Simulation summary

In4NP2Sb (space group P3m1), P3m1 order with 20% unlike pairs | LDA | mean density of states in a window of roughly ±0.4 eV centred on E<sub>F</sub>: 0.142 states/eV per atom
BiSbTe (space group #62), at the lattice parameters of BiAsTe | TPSS | mean density of states in a window of roughly ±0.4 eV centred on E<sub>F</sub>: 0.186 states/eV per atom
Y<sub>3</sub>Sc<sub>3</sub>AsSe<sub>5</sub> (space group #8), at the lattice parameters of Y<sub>3</sub>Sc<sub>3</sub>AsS<sub>5</sub> | HSE06 | mean density of states in a window of roughly ±0.4 eV centred on E<sub>F</sub>: 0.350 states/eV per atom
Ba2Ir2Al7Cd (space group P2/m) | HSE06 | mean density of states in a window of roughly ±0.4 eV centred on E<sub>F</sub>: 0.353 states/eV per atom
Hf2TiPd2Ni2Sb4 (space group Pm), at 16 GPa | SCAN | mean density of states in a window of roughly ±0.4 eV centred on E<sub>F</sub>: 0.348 states/eV per atom
Fe<sub>9</sub>Co<sub>2</sub>Pt (space group #123) | r2SCAN | mean density of states in a window of roughly ±0.4 eV centred on E<sub>F</sub>: 0.432 states/eV per atom | spin polarisation in the vicinity of the Fermi level: -40.43 % | G<sub>H</sub>: 96.81 GPa | polycrystalline Young's modulus (Hill): 249.0 GPa | C<sub>11</sub>: 330.2 GPa | C<sub>12</sub>: 95.11 GPa
Co<sub>10</sub>CuPd (space group #187) | TM | mean density of states in a window of roughly ±0.4 eV centred on E<sub>F</sub>: 0.864 states/eV per atom | spin polarisation in the vicinity of the Fermi level: -61.89 % | maximum site-projected spin moment: 1.769 μ_B
ZrIrSi (space group #11) | r2SCAN | mean density of states in a window of roughly ±0.4 eV centred on E<sub>F</sub>: 0.515 states/eV per atom | relative energy E<sub>rel</sub> (reference: P-62m structure): 5.69 meV/atom
Ti<sub>2</sub>WMoCo<sub>8</sub> (space group #156), sheared by +3.6% between the [0001] and [1-100] axes | r2SCAN (remark: doubtful) | mean density of states in a window of roughly ±0.4 eV centred on E<sub>F</sub>: 1.084 states/eV per atom | spin polarisation in the vicinity of the Fermi level: -34.93 % | maximum site-projected spin moment: 1.774 μ_B | ΔE vs. the undeformed cell: 3.285 meV/atom | shear stress σ<sub>s</sub>: 2.335 GPa
Sr2PtAuGa12 (space group I4/mmm), on the lattice of Sr2PtAuAl12 | PBEsol | mean density of states in a window of roughly ±0.4 eV centred on E<sub>F</sub>: 0.294 states/eV per atom
HfNbF<sub>6</sub> (space group #123), ordered P4/mmm structure with 33% unlike-atom pairs | AM05 | mean density of states in a window of roughly ±0.4 eV centred on E<sub>F</sub>: 0.648 states/eV per atom | E − E(Fm-3m ordering): 7.917 meV/atom
SrSn<sub>2</sub> (space group #12) | OFR2 | mean density of states in a window of roughly ±0.4 eV centred on E<sub>F</sub>: 0.128 states/eV per atom
Cr<sub>6</sub>Al<sub>2</sub>GaB<sub>6</sub> (space group #12), ε<sub>biax</sub> = +2% in the (100) plane | OFR2 | mean density of states in a window of roughly ±0.4 eV centred on E<sub>F</sub>: 0.641 states/eV per atom
La3Ni2S6 (space group I4/mmm), +2.4% biaxial strain in the (001) plane, other dimensions held | optB86b-vdW | mean density of states in a window of roughly ±0.4 eV centred on E<sub>F</sub>: 0.630 states/eV per atom
HfZrTi<sub>2</sub>Nb<sub>4</sub>Ge<sub>4</sub> (space group #38), ε_[100] = +1%, uniaxial | vdW-DF2 | mean density of states in a window of roughly ±0.4 eV centred on E<sub>F</sub>: 0.587 states/eV per atom
Zr<sub>2</sub>TiCo<sub>3</sub>Cu<sub>6</sub> (space group #69), ε<sub>biax</sub> = -1.6% in the (001) plane | r2SCAN | mean density of states in a window of roughly ±0.4 eV centred on E<sub>F</sub>: 0.379 states/eV per atom | ΔE vs. the undeformed cell: 3.565 meV/atom | average in-plane stress (tensile positive): -2.668 GPa